| Formula | Symmetry | System | Method | DOS near E$_F$ (about ±0.2 eV) [states/eV per atom] | Spin polarization near the Fermi level [%] | Maximum atom-resolved spin moment [μB] |
|---|---|---|---|---|---|---|
| Fe5CoNi | Cm | -4.5% biaxial strain in the (100) plane, other dimensions held | optB88-vdW | 1.024 | -40.81 | 2.528 |